Ag1 Ni2 Sn1 (Fm-3m), +1.6% biaxial strain in the (111) plane; revPBE; theoretical band gap: 0.00 eV
ordered InSb0.8As0.2 (Imm2); LAK; theoretical band gap: 0.00 eV